Q: What does PBE+D3(BJ) give for In3Ga3S2Se4 (#8)?
A: The average distance between Ga and its 4 nearest neighbours is 2.509 Å.

Task: estimate the DFT (PBEsol) result for Ga3AlAs4 (Pm).
Answer: average distance between Ga and its 4 nearest neighbours 2.453 Å

Q: What does DFT (PBEsol) give for ordered Al1.5Ga0.5O3 (#8)?
A: The average distance between Ga and its 4 nearest neighbours is 1.956 Å and the average distance between Al and its 4 nearest neighbours is 1.817 Å.

Q: What does DFT (PBE) give for ordered Sc0.25In0.25Al0.25Ga0.25N (#6)?
A: The average distance between Ga and its 4 nearest neighbours is 1.998 Å and the average distance between Al and its 4 nearest neighbours is 1.933 Å.

Q: What does DFT (PBE) give for ordered In0.25Ga0.75P0.5As0.5 (#42)?
A: The average distance between Ga and its 4 nearest neighbours is 2.447 Å.

Q: What does DFT (PBEsol) give for ordered In0.5Ga0.5Te (#23)?
A: The average distance between Ga and its 4 nearest neighbours is 3.012 Å.

Q: What does r2SCAN meta-GGA give for In5GaAsSb5 (#8)?
A: The average distance between Ga and its 4 nearest neighbours is 2.654 Å and the average distance between In and its 4 nearest neighbours is 2.807 Å.

Q: What does DFT (PBEsol) give for ordered Al0.5Ga1.5O3 (#8)?
A: The average distance between Ga and its 4 nearest neighbours is 1.883 Å and the average distance between Al and its 4 nearest neighbours is 1.900 Å.

Task: estimate the DFT (PBEsol) result for In2Ga3AlAs6 (#8).
Answer: average distance between Ga and its 4 nearest neighbours 2.472 Å

Task: estimate the DFT (PBE) result for ordered In0.375Ga0.125Al0.5P0.75As0.25 (#8).
Answer: average distance between Ga and its 4 nearest neighbours 2.456 Å and average distance between In and its 4 nearest neighbours 2.567 Å

Q: What does PBE+D3(BJ) give for InGaSSe (Pm)?
A: The average distance between Ga and its 4 nearest neighbours is 2.469 Å.

Task: estimate the DFT (PBE) result for InGa5N6 (#6).
Answer: average distance between Ga and its 4 nearest neighbours 1.985 Å